First-principles data

At the r2SCAN+U level, FrNp3O9 [P-1] shows an energy above hull of 0.0 meV/atom and a density of 7.71 g/cm³.
According to r2SCAN, BaAgZn [P-6m2, hexagonal] has an absorption of a small sphere in water (400 to 700 nm) of 35 μm²/μm³ and an absorption of a small sphere in water (700 to 1350 nm) of 6.3 μm²/μm³.
At the r2SCAN shifted to the HSE06 gap level, ordered Ge0.75Si0.25O2 [P3_221, trigonal] shows an onset of direct absorption at 1 per μm of 6.22 eV, a theoretical onset above band gap of 0.37 eV, an onset of direct absorption at 10 per μm of 6.75 eV, a direct absorption at 589 nm of 0.00 per μm and an efficiency of an ideal solar cell 0.5 μm thick by direct absorption of 0.0 %.
At the r2SCAN level, Ti4TaB6 [Cmmm, orthorhombic] shows a mean interband ε2 from 800 to 2500 nm of 28.
According to r2SCAN, Sc3Co7Ga2 [R-3m, rhombohedral] has an electrons per atom (filled shells, Ga 4p) of 2.6 and a band centre from the Fermi level (filled shells, Ga 4p) of -3.76 eV.
According to r2SCAN, La3Ir [Pnma, orthorhombic] (remark: elastically unstable) has an elastic constant (C11) of 78.2 GPa, an elastic constant (C12) of 21.8 GPa, an elastic constant (C13) of 31.9 GPa, an elastic constant (C22) of 51.9 GPa, an elastic constant (C23) of 25.7 GPa and an elastic constant (C33) of 55.7 GPa.
According to r2SCAN+SOC, Tl2CrO4 [C2/m, monoclinic] has a valence spin splitting of 0.00 meV, a valence spin splitting coefficient α of 0.00 eV Å, a conduction spin splitting of 0.00 meV and a conduction spin splitting coefficient α of 0.00 eV Å.
At the r2SCAN level, Ca3Mg2In [Cmmm, orthorhombic] shows a resistivity times mean free path along worst axis of 16.3 ×10⁻¹⁶ Ω m².
According to r2SCAN, Y2Rh5SnSi2 [P4/mbm, tetragonal] has a states at the Fermi level per eV per atom of its element (Y 4d) of 0.40, a states at the Fermi level per eV per atom of its element (Rh 4d) of 0.41, a states at the Fermi level per eV per atom of its element (Sn 5s) of 0.066, a states at the Fermi level per eV per atom of its element (Sn 5p) of 0.31 and a states at the Fermi level per eV per atom of its element (Si 3p) of 0.15.
According to r2SCAN, La3MgAl8 [R3m, rhombohedral] has a mean Bader charge (La) of 1.07 e, a mean Bader charge (Mg) of 1.45 e and a mean Bader charge (Al) of -0.58 e.
According to r2SCAN, La2RuAl [Cm, monoclinic] has an electrons per atom (filled shells, La 5d) of 2.1, a band centre from the Fermi level (filled shells, La 5d) of -1.62 eV, an electrons per atom (filled shells, La 4f) of 0.2, a band centre from the Fermi level (filled shells, La 4f) of -1.56 eV, an electrons per atom (filled shells, Ru 4d) of 7.4 and a band centre from the Fermi level (filled shells, Ru 4d) of -2.14 eV.
According to r2SCAN, Ba5Au2Zn5 [C2/m] has a colour CIELAB (L*) of 80, a colour CIELAB (a*) of 0.00, a colour CIELAB (b*) of 2 and a colour CIELAB (C*) of 2.
According to r2SCAN, Ca2Ag9In [R-3m, rhombohedral] has a theoretical band gap of 0.00 eV.
At the r2SCAN level, Zr3AsN [Cmcm, orthorhombic] shows a quadrupole coupling size (N) of 0.843 MHz and a highest NQR line (N) of 0.802 MHz.
According to r2SCAN, TaNi2Pt5 [Pbam, orthorhombic] has a quadrupole coupling size (Ni) of 5.85 MHz and a highest NQR line (Ni) of 3.19 MHz.
According to r2SCAN+rVV10, Tl2PdI2Br2 [Pmm2, orthorhombic] has a mean electron effective mass of 0.62 m_e.